Calculated properties

crystal	system	functional	remark	Bader effective charge of the In being attacked [e]	net Bader charge on the departing O [e]	Bader charge on the O atom of the molecule [e]	transferred-H Bader charge [e]
amorphous In2O3	reaction In-O + H2O → In-OH + H-O of one molecule with one In-O bond, at one 2.07 Å bond picked for a low transition state and for a low product, with the attacked In bonded to 5 O, and the leaving O to 3 In at angles of 90° and 143° to the bond, with the molecule beside it, before it reacts	r²SCAN+rVV10	a learned potential made the glass; other bonds change too	1.87	-1.29	-1.34	0.62